Computed values

HSE06 gives the silicon vacancy adjacent to nitrogen incorporated on the carbon sublattice (V(Si)–N(C)) in 4H-carborundum in P63mc (4H polytype, charge 0, spin 3/2, on the hexagonal site of C and the quasi-cubic site of Si, about Cs symmetry, nucleus: C with 4 Si at 1.88 to 1.90 Å, 2.92 Å from the atom with the most spin, mean of 3 alike) (remark: a state with opposed spins is lower; not HSE06's ground state) a smallest-magnitude principal value of the ¹³C hyperfine tensor of 5.36 MHz, a middle principal component of the carbon-13 HFC tensor (ordered by magnitude) of 5.45 MHz, a largest-magnitude principal value of the ¹³C hyperfine tensor of 10.3 MHz and a core-polarization contribution to the ¹³C isotropic hyperfine coupling constant of -1.56 MHz.
HSE06 predicts that the hydrogen interstitial adjacent to a carbon self-interstitial (H(i)–C(i)) in diamond (carbon) (charge 0, spin 1/2, about Cs symmetry, nucleus: C with 1 H at 1.01 Å and 3 C at 1.32 to 1.44 Å, part of the defect, 1.32 Å from the atom with the most spin) has a smallest-magnitude principal value of the ¹³C hyperfine tensor of -24.6 MHz, a middle principal component of the carbon-13 HFC tensor (ordered by magnitude) of -25.6 MHz, a largest-magnitude principal value of the ¹³C hyperfine tensor of -32.2 MHz and a core-polarization contribution to the ¹³C isotropic hyperfine coupling constant of 2.40 MHz.